First-principles data

interstitial H in amorphous In-Zn oxide (In:Zn = 1:5), mean over samples by HSE06 (relaxed in HSE06) (remark: a learned potential made the glass; the activation energy is too high, to judge by measurements) → migration energy for long-range transport measured from the global-minimum site, charge state +1 1.21 eV
Ru(0001)/β-Si3N4(0001) CSL heterointerface containing Ta, solute coverage 1 atom per 1.58 nm², 25:3 coincidence cell, 30° rotation, Si3N4 strained 2.6% and 2.6% by RPBE (remark: the same calculation in r2SCAN missed its lab check; an idealized interface, with no sites tried inside the Si3N4; includes a transfer of charge that parted faces wouldn't have) → Rice-Wang strengthening energy per solute atom (positive = strengthening, negative = embrittling), solute remaining on the Si3N4 surface 2.14 eV